crystal & space group & case & functional & E − E(R3m order, 0% unlike pairs) [meV per atom] \\
\hline
CdHg$_{2}$Zn$_{2}$Se$_{5}$ & R3m, no. 160 & ordered R3m structure with 25% unlike-atom pairs & GGA-PBEsol & -0.885 \\